Computed values

Crystal & Space group & Case & Functional & Result & lab value \\
\hline
C15 ScFe$_2$ & - & transition: Curie & PBE linear response & Curie-Weiss temperature from linear response 901 K; spin-wave bandwidth (linear response) 452 meV; spin-wave stiffness D from linear response 563 meV Å² & - \\
KLaRu2O6 & R32 & transition: Curie & PBE linear response & Curie-Weiss temperature from linear response 257 K; spin-wave bandwidth (linear response) 217 meV; spin-wave stiffness D from linear response 134 meV Å² & - \\
NiMn$_2$FeO$_6$ & R3, No. 146 & transition: Curie & r²SCAN linear response & Curie-Weiss temperature from linear response -609 K; spin-wave bandwidth (linear response) 130 meV & - \\
ordered W$_{0.5}$Mo$_{0.5}$Cl$_3$ & R3, No. 146 & transition: Curie & r²SCAN linear response & Curie-Weiss temperature from linear response -456 K; spin-wave bandwidth (linear response) 90 meV & - \\
Mn$_2$RhPt & Fm-3m, No. 225 & transition: Curie & r²SCAN linear response & Curie-Weiss temperature from linear response 531 K & - \\
NaCuNiF$_6$ & Pc, No. 7 & transition: Curie & PBE+U linear response & Curie-Weiss temperature from linear response -691 K; spin-wave bandwidth (linear response) 217 meV & - \\
MnPd3O4 & Cmmm & transition: Néel & r²SCAN+U linear response & Curie-Weiss temperature from linear response -91 K & - \\
K2Ti2Sb2O & I4/mmm & - & r²SCAN linear response & Curie-Weiss temperature from linear response 230 K & - \\
Co$_5$H & I4/m, No. 87 & transition: Curie & PBE linear response & Curie-Weiss temperature from linear response 1716 K; spin-wave bandwidth (linear response) 962 meV & - \\
RbFeO$_2$ & I-42d, No. 122 & transition: Néel & r²SCAN linear response & Curie-Weiss temperature from linear response -1566 K; spin-wave bandwidth (linear response) 191 meV; spin-wave velocity (linear response) 59.3 km s⁻¹ & - \\
Cs$_3$Mn$_4$Fe$_2$Sb$_6$ & C2/m, No. 12 & transition: Néel & r²SCAN linear response & Curie-Weiss temperature from linear response 638 K & - \\
AgCrF$_5$ & C2/c, No. 15 & transition: Curie & PBE+U linear response & Curie-Weiss temperature from linear response -146 K; spin-wave bandwidth (linear response) 226 meV; spin-wave stiffness D from linear response 309 meV Å² & - \\
BaMnFeOSe$_2$ & P2$_1$/m, No. 11 & transition: Néel & r²SCAN linear response & Curie-Weiss temperature from linear response -939 K; spin-wave bandwidth (linear response) 100 meV; spin-wave velocity (linear response) 37.8 km s⁻¹ & - \\
W$_2$MoO$_6$ & P4$_2$/mnm, No. 136 & transition: Curie & PBE+U linear response & Curie-Weiss temperature from linear response 376 K; spin-wave bandwidth (linear response) 366 meV & - \\
FeThI$_5$Br & Cc, No. 9 & transition: Néel & r²SCAN linear response & Curie-Weiss temperature from linear response -5 K & - \\
Ac$_2$NiMnO$_6$ & R-3, No. 148 & transition: Curie & PBE+U linear response & Curie-Weiss temperature from linear response 474 K; spin-wave bandwidth (linear response) 284 meV; spin-wave stiffness D from linear response 237 meV Å² & - \\
KMn$_2$FeS$_4$ & P2/c, No. 13 & transition: Néel & r²SCAN linear response & Curie-Weiss temperature from linear response -2125 K & - \\
Na$_2$Ba$_2$Ir$_2$O$_9$ & P-3m1, No. 164 & transition: Néel & r²SCAN linear response & Curie-Weiss temperature from linear response -675 K; spin-wave bandwidth (linear response) 73 meV; spin-wave velocity (linear response) 39.0 km s⁻¹ & - \\
Co$_2$MnGe & Fm-3m, No. 225 & transition: Curie & PBE linear response & Curie-Weiss temperature from linear response 925 K; spin-wave bandwidth (linear response) 679 meV; spin-wave stiffness D from linear response 654 meV Å² & Co2MnGe (Fm-3m): spin-wave stiffness = 380 meV Å² (film, 298 K, Brillouin light scattering) \\
Fe2O3 & C2 & transition: Curie & r²SCAN linear response & Curie-Weiss temperature from linear response -1496 K & Fe2O3 (hematite, R-3c): Curie-Weiss temperature = -2000 K \\
FePd$_3$ & P6$_3$/mmc, No. 194 & transition: Curie & PBE linear response & Curie-Weiss temperature from linear response 623 K; spin-wave bandwidth (linear response) 138 meV & - \\
CuMnFeTe$_3$ & Imm2, No. 44 & transition: Néel & r²SCAN linear response & Curie-Weiss temperature from linear response -657 K & - \\
Sr2CrRuO6 & R-3 & transition: Curie & PBE+U linear response & Curie-Weiss temperature from linear response -864 K; spin-wave bandwidth (linear response) 142 meV & - \\
NiHfN$_2$ & I4$_1$/amd, No. 141 & - & r²SCAN linear response & Curie-Weiss temperature from linear response -567 K & - \\